| crystal | symmetry | case | functional | remark | result |
|---|---|---|---|---|---|
| wurtzite indium mononitride | No. 186 | Ta$_{i}$, with the pure elements as reservoirs | rev-vdW-DF2 with HSE06 band edges | an unsure finite-size correction; a lower state may be missing; not checked against measurements | formation energy with Fermi level in mid gap -0.84 eV; most stable charge with Fermi level in mid gap 5 e |
| SiH$_{2}$Br on Si-terminated tetragonal WSi$_{2}$(112) | - | - | rev-vdW-DF2 | - | shortest bond from adsorbate Si to surface Si 2.35 Å; longest Si-H bond length within the adsorbate 1.50 Å; Si-Br bond length within the adsorbate 2.26 Å |
| diamond-cubic germanium | - | interstitial vanadium diffusion, path: the lowest for long-range travel, charge +1 | hybrid DFT (HSE06) | a doubtful electronic state; the same calculation in r2SCAN missed its lab check | lowest principal value of the saddle's elastic dipole less the ground state's orientation average (positive if it expands the crystal) 2.1 eV; middle principal value of the saddle's elastic dipole less the ground state's orientation average (positive if it expands the crystal) 3.6 eV; highest principal value of the saddle's elastic dipole less the ground state's orientation average (positive if it expands the crystal) 5.3 eV |
| N on an interstitial site at the (011) twin boundary in C54-structured TiSi$_{2}$ | - | one solute atom per 1.13 nm², with a the shortest axis and c the longest | RPBE | not checked against measurements | segregation energy from an interstitial site in bulk TiSi2 (negative if bound) (most stable site) -0.27 eV |
| substitutional N_O defect at the (010) 180° domain wall of Pca2_1 ZrO$_{2}$ | - | with the tetragonal pattern reversed and the polar layers in register, which is locally Pbca, charge -1, defect at (0.25, 0.75, 0.25) of the non-polar parent's cell, 3-fold O site, one defect per 54 Å² of wall, wall moving with oxygen crossing the cation plane | LDA on r2SCAN+rVV10 geometries | not checked against measurements | barrier for the same area of wall without the defect 0.690 eV |
| wurtzite AlN with carbon and oxygen impurities occupying 2.08% and 2.08% of the anion sublattice, respectively | - | stress-free, Al48CN46O cell | DFT (LDA) | the same calculation in HSE06 missed its lab check | calculated band gap (counting any defect levels) 3.9 eV |
| (11-22) twin boundary of WC (WC structure) | - | - | DFT-PBEsol | not checked against measurements | work of separation 5.37 J/m² |
| the gas-phase reaction Sc(triaz)3 → Sc(triaz)2 + triaz | - | triaz: 1,3-diisopropyltriazenido | a collision-limit estimate on r2SCAN-D4//PBE0-D3(BJ) | not checked against measurements; the functionals disagree widely | log10 of an upper bound on the high-pressure rate constant in s⁻¹ (200 °C) -20.9; log10 of an upper bound on the high-pressure rate constant in s⁻¹ (300 °C) -12.9; log10 of an upper bound on the high-pressure rate constant in s⁻¹ (400 °C) -7.4 |
| amorphous HfO2 with 6.7 OH per nm² | - | reaction [C3H7O]* + HfCp(NMe2)3 → NMe2* + [C3H7O]Hf(C5H5)(NMe2)2 (HfCp(NMe2)3 = (cyclopentadienyl)tris(dimethylamido)hafnium) at a full inhibitor layer of isopropanol (bound by iPrOH + OH* → C3H7O* + H2O; 5.0 per nm²), 1.19 nm² cell | optB88-vdW//r2SCAN+rVV10 | not checked against measurements; from a constrained structure, not a true saddle; one patch of a glass that a learned potential made | transition-state energy (relative to the separated reactants) 3.93 eV; activation barrier (from the adsorbed state) 4.96 eV |
| gas-phase reaction Ag(hfac)(CNMe) → Ag(hfac) + CNMe | - | CNMe: methyl isocyanide, hfac: hexafluoroacetylacetonato | ωB97M-V//PBE0-D3(BJ) | not checked against measurements | bond dissociation enthalpy at 298 K 132.6 kJ/mol; Gibbs energy of reaction at 298 K and 1 bar 94 kJ/mol; Gibbs energy of reaction at 500 K and 1 bar 64 kJ/mol; Gibbs energy of reaction at 700 K and 1 bar 35 kJ/mol |
| hydrogenated amorphous silicon carbon nitride (SiCN:H) with 39 at.% H (model composition Si$_{36}$N$_{22}$C$_{28}$H$_{54}$) | - | reaction Si-CH3 + H2S → Si-SH + CH4 of one molecule with one Si-CH3 bond, at one 1.87 Å bond picked for a low product, with the attacked Si bonded to 2 N and 2 C, and the leaving C to 3 H and 1 Si at angles of 109°, 110° and 114° to the bond | PBE0-D3(BJ) on r2SCAN+rVV10 geometries | not checked against measurements; the glass is a bond-switching model | energy of the molecule beside the bond before it reacts (relative to the free gas and the empty glass) -0.30 eV |
| H loss from SiHI$_{2}$* to give SiI$_{2}$* and H* on the Si-terminated (210) facet of TiSi (axis convention b < c < a) | - | - | optB88-vdW//rev-vdW-DF2 | not checked against measurements; a bond is so stretched that an adsorbate may be little more than its pieces | reaction energy (each species adsorbed separately) 0.17 eV |
| bare TiN(100) slab | - | reaction Hthd → thd* + H* (by O-H scission, with the H going to the surface's N; Hthd = 2,2,6,6-tetramethyl-3,5-heptanedione (enol)), 1.78 nm² cell | rev-vdW-DF2//r2SCAN+rVV10 | not checked against measurements | reaction energy (from the separated reactants to the adsorbed products) -1.64 eV |
| gas-phase dissociation InMe(O2CH)⁻ → InMe⁻ + O2CH | - | - | ωB97M-V//ωB97X-D3(BJ) | not checked against measurements | dissociation energy at 0 K 4.83 eV |
| gas-phase reaction SiCl(CH3)3 + Si(OH)(CH3)(OSiH3)2 → Si(CH3)(OSiH3)2(OSi(CH3)3) + HCl | - | second reactant: a molecular model of a silanol beside a methyl; surface modeled: a low-k organosilicate | transition-state theory with Eckart tunneling on ωB97M-V//ωB97X-D3(BJ) | not checked against measurements | log10 of the rate constant in cm³ molecule⁻¹ s⁻¹ (100 °C, high-pressure limit) -30.5; log10 of the rate constant in cm³ molecule⁻¹ s⁻¹ (200 °C, high-pressure limit) -27.6; log10 of the rate constant in cm³ molecule⁻¹ s⁻¹ (300 °C, high-pressure limit) -25.7; log10 of the rate constant in cm³ molecule⁻¹ s⁻¹ (400 °C, high-pressure limit) -24.4 |
| alpha-quartz silicon(IV) oxide | No. 154 | Pt$_{i}$, charge 0, atom: O with 2 Si at 1.64 to 1.80 Å and 1 Pt at 2.01 Å, 2.0 Å from the defect | HSE06 ΔSCF on r2SCAN geometries | such values missed their lab check | core-level O 1s binding-energy shift (relative to the perfect crystal) 0.02 eV |
| hydrogen-covered Si(001)-(2×1) surface, apart from the reaction site, with one germanium atom in the nearest equivalent top-layer site that has no bond to the reaction site | - | reaction SiH2Cl2(g) → SiH2Cl* + Cl* (dissociative adsorption) at the two atoms of one dimer (bare Si and bare Si), 2.36 nm² cell | transition-state theory on HSE06-D3(BJ)//r2SCAN+rVV10 with a CCSD(T) cluster correction | r2SCAN+rVV10 missed its lab check on barriers | log10 of the rate of crossing the barrier in s⁻¹ (from the gas at 1 Torr, per free site, 400 °C) 2.7; log10 of the rate of crossing the barrier in s⁻¹ (from the gas at 1 Torr, per free site, 600 °C) 2.4; log10 of the rate of crossing the barrier in s⁻¹ (from the gas at 1 Torr, per free site, 800 °C) 2.3; log10 of the rate of crossing the barrier in s⁻¹ (from the gas at 1 Torr, per free site, 1000 °C) 2.2; log10 of the rate constant of crossing the barrier in s⁻¹ (from the adsorbed state, 400 °C) 11.0; log10 of the rate constant of crossing the barrier in s⁻¹ (from the adsorbed state, 600 °C) 11.2 |
| hydroxylated monoclinic ZrO$_{2}$ (-111) facet with 4.5 μ-OH groups per nm² | - | Zr atom (in C6H18N3Zr; bonded to 3 N, and to 2 O of the surface) of the adsorbed product of the step O-H* + Zr(NMe2)4 → O-Zr(NMe2)3* + HNMe2, coverage 0.75 per nm² | PBEsol ΔSCF on r2SCAN+rVV10 geometries | not checked against measurements; the product may have lower forms; less sure for a transition metal in a compound | core-level Zr 3d5/2 binding-energy shift (relative to Zr bonded to 4 N in gaseous Zr(NMe2)4) 0.06 eV |
| amorphous In-Zn oxide (In:Zn = 2:1) | - | O atom (bonded to 2 In and 2 Zn at 1.96 to 2.20 Å), defect-free, quenched sample 1 | HSE06 on r2SCAN geometries | such values missed their lab check; a learned potential made the glass | quadrupole coupling C_Q of ¹⁷O -0.79 MHz |
| gaseous Ru(allyl)(CO)3⁻ | - | singlet, anion of: (allyl)tricarbonylruthenium | ωB97X-D3(BJ) | - | shortest Ru-C distance (center to ligand) 1.887 Å; longest Ru-C distance (center to ligand) 2.203 Å; smallest C-Ru-C angle 93 degrees; largest C-Ru-C angle 107 degrees; smallest C-Ru-allyl angle 109 degrees; largest C-Ru-allyl angle 119 degrees |
| amorphous InGaZnO$_{4}$ quenched at 270 K/ps | - | Ga atom (bonded to 4 O; 3.61 Å from the defect) at an O vacancy holding two H (charge +2; as one H on metal and a hydroxyl; the missing O was bonded to 2 In and 2 Zn; nearest metals Zn at 1.7 Å, Zn at 1.9 Å, In at 2.9 Å, In at 3.4 Å and Ga at 3.5 Å) | LAK on r2SCAN geometries | such values missed their lab check; a learned potential made the glass; includes a lasting rearrangement of the glass | quadrupole coupling C_Q of ⁷¹Ga -10.9 MHz |
| gas-phase reaction Al(CH3CH(CH3)O)(C2H5)2 → Al(CH3CH(CH3)O)(C2H5)(CH2) + CH3 | - | - | PBE0-D3(BJ) | not checked against measurements | reaction enthalpy at 298 K 338.9 kJ/mol; reaction entropy at 298 K and 1 bar 167 J/(mol K) |
| gas-phase dissociative electron attachment e⁻ + ZrCp(NMe2)3 → ZrCp(NMe2)2⁻ + NMe2 | - | - | ωB97M-V//ωB97X-D3(BJ) | not checked against measurements; a ground state's spin is unsure | thermochemical threshold energy at 0 K 3.55 eV |
| a shorted capacitor of tetragonal (P4mm) KNbO3 (001) between RuO2-ended SrRuO3(001) electrodes | - | 17 cation planes thick, ending in KO, cubic perovskite SrRuO3 strained to fit the film, abrupt single-domain model, planes counted from the interface that the polarization points away from | r2SCAN+rVV10 | not checked against measurements | mean cation Bader charge in cation plane 13 0.83 e; mean cation Bader charge in cation plane 14 2.86 e; mean cation Bader charge in cation plane 15 0.83 e; mean cation Bader charge in cation plane 16 2.84 e; mean cation Bader charge in cation plane 17 0.84 e |